bare ($\bar{1}$11) surface of monoclinic ZrO$_{2}$, surface Zr atom (bonded to 6 O, and to N of the adsorbate; 0.9 Å below the adsorbate-free surface's top heavy atom; one of 3 alike) beside reacted Zr(NMe2)4 (split into C6H18N3Zr (on O and Zr) and C2H6N (on Zr)), adsorbed at a surface density of 0.75 × 10¹⁴ per cm² | r2SCAN+rVV10 (remark: other products may be lower) | minimum bond distance r$_{min}$(Zr–O) 2.05 angstrom | distance from Zr to its farthest bonded O neighbor 2.34 angstrom | substrate–adsorbate bond distance d(Zr–N) 2.32 angstrom